{"formula": "β-Si₃N₄(0001) with Cl and NH coverages of 6.0 and 6.0 nm⁻²", "case": "etch step (*N)2(*NH)SiCl + HCl(g) → (*N)(*NH)SiCl2 + *NH (HCl breaking the Si-N back bond (to *N)), 1.50 nm² cell", "xc": "r2SCAN+rVV10", "remark": "the saddle covers only a later part of the step; the saddle may be that of another motion; charges from the smooth valence density", "Bader charge of the reacting Si atom at the transition state [e]": 2.93, "Bader charge of the reacting N atom at the transition state [e]": -2.02, "Bader charge of the reacting Cl atom at the transition state [e]": -0.75, "Bader charge of the reacting H atom at the transition state [e]": 0.47}
{"formula": "Ta₅N₆", "sg": "P6₃/mcm, #193", "case": "V_Ta–H complex, the lowest of the inequivalent Ta sites", "xc": "RPBE on rescaled r2SCAN geometries", "remark": "not checked against measurements; the real crystal is probably full of vacancies, unlike this ideal one; a site further from the vacancy may bind it more", "log10 of the vacancies per host atom needed to trap half of the H (100 °C)": -5.3, "log10 of the vacancies per host atom needed to trap half of the H (400 °C)": -3.4, "log10 of the vacancies per host atom needed to trap half of the H (800 °C)": -2.6}
{"formula": "gaseous BMe(NMe2)2", "case": "name: bis(dimethylamino)(methyl)borane", "xc": "G0W0@ωB97X-D3(BJ)//ωB97X-D3(BJ)", "binding energy of occupied level 13 (counted from the highest, with levels of like energy grouped) [eV]": 16.3, "binding energy of occupied level 14 (counted from the highest, with levels of like energy grouped) [eV]": 17.1}
{"formula": "Mn migration along the hcp Ru (10-11)[1-210] symmetric tilt GB", "xc": "r2SCAN", "remark": "this method missed its lab check", "segregation energy from its most stable site in bulk Ru (negative if bound) [eV]": -0.24}
{"formula": "Si0.5Ge0.5(100), with OH on each dimer's Si and H on its Ge, on alternate sides of the row", "case": "etch step (*GeH)(*Si)2Si(OH) + HCl(g) → (*GeH)(*Si)2SiCl + H2O(g) (HCl replacing OH), at the Si that starts bonded to O at 1.66, Si at 2.35, Si at 2.36 and Ge at 2.47 Å, whose 1.66 Å bond breaks, 1.22 nm² cell", "xc": "transition-state theory on rev-vdW-DF2//r2SCAN+rVV10", "remark": "r2SCAN+rVV10 missed its lab check on barriers; one random arrangement of the alloy", "log10 of the rate of crossing the barrier in s⁻¹ (from the gas at 1 Torr, per free site, 25 °C)": -3.9, "log10 of the rate of crossing the barrier in s⁻¹ (from the gas at 1 Torr, per free site, 250 °C)": -1.2, "log10 of the rate of crossing the barrier in s⁻¹ (from the gas at 1 Torr, per free site, 600 °C)": 0.3, "log10 of the rate constant of crossing the barrier in s⁻¹ (from the adsorbed state, 25 °C)": -1.0, "log10 of the rate constant of crossing the barrier in s⁻¹ (from the adsorbed state, 250 °C)": 4.6, "log10 of the rate constant of crossing the barrier in s⁻¹ (from the adsorbed state, 600 °C)": 7.6}
{"formula": "indium gallium oxide (amorphous, 2 In per 1 Ga)", "case": "Ga atom (neighbours O at 1.83, 1.86, 1.87 and 1.89 Å; nearest metal Ga at 3.07 Å; 1.77 Å from the defect) at an O vacancy (charge +2; the missing O was bonded to 3 In and 1 Ga; nearest metals Ga at 1.8 Å, In at 2.1 Å, In at 2.1 Å, In at 2.6 Å and Ga at 3.8 Å)", "xc": "LAK ΔSCF on r2SCAN geometries", "remark": "not checked against measurements; a learned potential made the glass; includes a lasting rearrangement of the glass; without the cell's charged background, about 0.2 eV higher per unit of positive charge", "core-level Ga 2p binding-energy shift (relative to its element's mean in the defect-free film) [eV]": 0.03}
{"formula": "a single Ir adatom on Au(111) under 3% of biaxial tension", "xc": "r2SCAN+rVV10", "remark": "not checked against measurements; the adatom is metastable, as it's lower once it enters or rearranges the surface; functionals disagree on its spin", "hopping diffusion barrier in the easiest direction [eV]": 0.184}
{"formula": "alpha-quartz SiO₂", "sg": "P3₂21, #154", "case": "Al–Sn complex (Al_Si–Sn_Si), charge +1, spin 1, about C1 symmetry, nucleus: O with 1 Si at 1.68 Å and 1 Al at 1.79 Å, 2.76 Å from the atom with the most spin", "xc": "PBEsol on HSE06 geometries", "remark": "HSE06, which gave the structure, may spread the hole too far", "isotropic ¹⁷O hyperfine coupling a [MHz]": -7.96, "axial ¹⁷O hyperfine coupling b (A∥ = a + 2b) [MHz]": -33.4, "quadrupole coupling eQVzz/h of ¹⁷O [MHz]": -5.67, "net spin on the atom (in its Voronoi cell) [electrons]": 0.454}
{"formula": "amorphous phase of TiO₂", "case": "one N2 molecule, at one cell's bottleneck, in a ring of 5 Ti and 5 O atoms, centred 1.59 Å from the nearest atom of the undisturbed glass, closest contact N to O 2.25 Å, at the transition state", "xc": "r2SCAN+rVV10", "remark": "a learned potential made the glass; bonds of the glass change", "Bader charge of the molecule [e]": -0.10, "bond length in the molecule [Å]": 1.125, "largest displacement of an atom of the glass [Å]": 0.82, "strain energy of the glass [eV]": 1.50}
{"formula": "MoF5 adsorbed on Si-terminated tetragonal MoSi2(112) precovered with 14.5 F per nm²", "case": "1.24 nm² cell", "xc": "rev-vdW-DF2", "remark": "this method missed its lab check on clean surfaces; the surface itself rearranges; the layer rearranges into a lower form than its reference; an adsorbed state may be short-lived; it may split as it lands; the layer has a lower arrangement that the search missed; may include a further rebuilding of the surface; it binds differently on the clean surface", "change in adsorption energy from the clean surface (positive if weaker) [eV]": 2.03}
{"formula": "a single Co adatom on Al(111) with Zn in a quarter of its top layer", "xc": "RPBE", "remark": "not checked against measurements; the search for paths was incomplete; a lower route may have been missed; the adatom is metastable, as it's lower once it enters or rearranges the surface; a saddle lies slightly off the traced path; functionals disagree on its spin; the added element's arrangement is assumed", "barrier for exchange with a surface atom [eV]": 0.172}
{"formula": "silicon-rich hydrogenated amorphous silicon nitride (SiN:H) with 13% H (modelled as Si52N56H16)", "case": "reaction Si-H + H2 → Si-H + H2 of one molecule with one Si-H bond, at one 1.46 Å bond picked as typical, with the attacked Si bonded to 1 H, 2 N and 1 Si, and the leaving H to 1 Si, with the molecule beside it, before it reacts", "xc": "r2SCAN+rVV10", "remark": "the glass is a bond-switching model", "Bader charge of the attacked Si [e]": 2.34, "Bader charge of the leaving H [e]": -0.67, "Bader charge of the molecule's attacking H [e]": -0.02, "Bader charge of the transferred H [e]": 0.00}
{"formula": "GaAs(100)-(2×2), ending in As-S pairs", "case": "recoil ejection of As from the surface, kick along the outward normal to the As atom, which has 2 As-Ga and 1 As-S bonds to the surface and is outermost, 1.28 nm² cell at 0 K, one trajectory after a recoil of 6.679 eV", "xc": "r2SCAN molecular dynamics", "magnetic moment within the As's atomic spheres (at 14.13 fs) [μB]": 0.00, "magnetic moment within the As's atomic spheres (at 26.57 fs) [μB]": 0.00, "magnetic moment within the As's atomic spheres (at 45.19 fs) [μB]": 0.00, "magnetic moment within the As's atomic spheres (at 69.89 fs) [μB]": 0.72, "magnetic moment within the As's atomic spheres (at 120.85 fs) [μB]": 1.09, "magnetic moment within the As's atomic spheres (at 205.79 fs) [μB]": 1.23}
{"formula": "clean (110)-oriented InAs surface", "case": "surface As atom (bonded to 3 In, and to Hf of the adsorbate; 0.2 Å below the adsorbate-free surface's top heavy atom) beside the adsorbed product of the step Hf(NMe2)4 → Hf(NMe2)3* + NMe2*, coverage 0.64 per nm²", "xc": "HSE06 ΔSCF on r2SCAN+rVV10 geometries", "remark": "its lab check passed, but had no case like this; its calibration, in a metal, may not carry over; the product may have lower forms", "core-level As 3d5/2 binding energy (from the vacuum level of the adsorbate-free surface, calibrated to one measured line) [eV]": 45.37}
{"formula": "HfN", "sg": "Fm-3m, #225", "case": "vacancy-mediated Fe diffusion, on N's site, paired with a vacancy of N, rich limits set by the pure elements or spontaneous vacancies, ignoring other compounds", "xc": "r2SCAN", "remark": "this method missed its lab check; diffusion in real samples may be far faster", "activation energy of diffusion with equilibrium vacancies (Hf-rich) [eV]": 2.70, "activation energy of diffusion with equilibrium vacancies (N-rich) [eV]": 3.59}
{"formula": "hexagonal La₂O₃", "case": "N–Y complex (N_O–Y_La), charge 0, spin 1/2, on the O site with 6 La at a mean 2.73 Å, about Cs symmetry, nucleus: La with 6 O at 2.36 to 2.72 Å and 1 N at 2.71 Å, 2.71 Å from the atom with the most spin, mean of 2 alike", "xc": "r2SCAN on HSE06 geometries", "net spin on the atom (in its Voronoi cell) [electrons]": 0.011}
{"formula": "reaction NiCp(NO)* → Ni(cyclo[CCHCHCHCH])(NO)* + H* on Ni-terminated δ-Ni2Si(100) (axes b < a < c) precovered with 22.9 Ni per nm²", "case": "1.05 nm² cell", "xc": "harmonic transition-state theory on optB88-vdW//rev-vdW-DF2", "remark": "the same calculation in rev-vdW-DF2 missed its lab check on clean surfaces' barriers; the program warned about an electronic state; may be too fast, as any rise to the separated fragments isn't counted", "log10 of the forward rate constant in s⁻¹ (200 °C)": 5.0, "log10 of the forward rate constant in s⁻¹ (300 °C)": 6.4, "log10 of the forward rate constant in s⁻¹ (400 °C)": 7.5, "log10 of the reaction probability per collision from the gas (300 °C)": 0.0}
{"formula": "splitting of SiClCH₃* into CH₃* + SiCl* on the mixed cobalt/silicon-terminated CoSi₂(110) surface", "xc": "rev-vdW-DF2", "remark": "this method missed its lab check", "activation barrier from the adsorbed reactant [eV]": 0.93}
{"formula": "2H-AlN", "case": "Mg–Zn complex (Mg_Al–Zn_Al), charge +1, spin 3/2, about C1 symmetry, nucleus: N with 3 Al at 1.88 to 1.92 Å and 1 Zn at 2.02 Å, 6.11 Å from the atom with the most spin", "xc": "PBEsol on HSE06 geometries", "remark": "the ground state is unsure", "isotropic ¹⁴N hyperfine coupling a [MHz]": 2.69, "axial ¹⁴N hyperfine coupling b (A∥ = a + 2b) [MHz]": 4.37, "quadrupole coupling eQVzz/h of ¹⁴N [MHz]": 2.76, "net spin on the atom (in its Voronoi cell) [electrons]": 0.307}
{"formula": "beta-Ga₂O₃", "case": "N–vacancy complex (N_O–V_O), on the O site with 4 Ga neighbours at a mean 2.01 Å and the O site with 4 Ga neighbours at a mean 2.01 Å, net spin 1 μB at charge +2 and 0 μB at charge +1, in a metastable form at charge +2", "xc": "HSE06", "remark": "such values missed their lab check", "emission width at 0 K (electron capture at charge +2) [eV]": 0.57}
{"formula": "clean Si(001)-2×1 with +3.0% in-plane biaxial strain", "case": "neutral Bi atom on Si's site, 2.51 nm² cell", "xc": "HSE06-D3(BJ)//r2SCAN+rVV10", "remark": "r2SCAN+rVV10 missed its lab check; a bare dimer is flat rather than buckled in some state; includes a rearrangement of the surface; its electronic state is in doubt; on this stretched face a flat dimer may be lower; the reference has a trapped carrier, so it depends on that one's depth", "segregation energy from the ninth atomic layer to the fourth atomic layer (under a dimer row) (negative if favourable) [eV]": -0.26}
{"formula": "4H-SiC", "case": "substitutional B impurity at the C site complexed with a substitutional vanadium impurity at the Si site, 4H polytype, charge -1, spin 1/2, on the quasi-cubic site of C and the quasi-cubic site of Si, about Cs symmetry, nucleus: V with 3 C at 1.97 to 1.98 Å and 1 B at 2.00 Å, part of the defect and with the most spin", "xc": "HSE06", "remark": "transition-metal guests' couplings missed their lab check; a mean over unlike nuclei or directions; sensitive to the k-mesh; the orbital term is left out, and may be large", "isotropic ⁵¹V hyperfine coupling a [MHz]": -57.3, "axial ⁵¹V hyperfine coupling b (A∥ = a + 2b) [MHz]": -86.0}
{"formula": "gas-phase ligand exchange Sc(Me-amd)Cp2 + BH3 → ScHCp2 + BH2N(C(CH3)(NCH3))(CH3)", "case": "Me-amd: N,N'-dimethylacetamidinate", "xc": "transition-state theory with Eckart tunneling on ωB97M-V//ωB97X-D3(BJ)", "remark": "not checked against measurements; the pair may be trapped as a complex", "log10 of the reaction probability per collision (100 °C, high-pressure limit)": -12.3, "log10 of the reaction probability per collision (200 °C, high-pressure limit)": -10.9, "log10 of the reaction probability per collision (300 °C, high-pressure limit)": -10.0, "log10 of the reaction probability per collision (400 °C, high-pressure limit)": -9.3}
{"formula": "wurtzite-type Al₀.₇₅Sc₀.₂₅N containing O at 6.25% of anion sites and charge-balancing cation vacancies at 2.08% of cation sites", "case": "(0001) film at +1% biaxial strain, one quasi-random Al35Sc12N45O3 cell, uniform polarization reversal through the layered hexagonal structure", "xc": "r2SCAN", "spontaneous polarization (half the charge switched along c) [μC/cm²]": 107.4}